Calculated properties

BiLuCa$_{2}$O$_{6}$ [P2$_{1}$/c, monoclinic] by hybrid DFT (HSE06) -> calculated E$_{g}$ 3.74 eV
PaSc$_{2}$Rb$_{3}$S$_{6}$ [C2/m, monoclinic] by r2SCAN+rVV10 -> DOS at E$_{F}$ with SOC 0.46 per eV per atom